Calculated properties

Calculations on a Si dangling bond (backed by two O and one Si) with added S near the interface of SiO2 on Si(110) (a-SiO2 side of interface 1, d = 1.4 Å) with r2SCAN (remark: one site in one model; shallow levels aren't counted; a lower structure may be missing; the passivant also bonds to other atoms) yield a stable charge across the gap of Si of -1 e.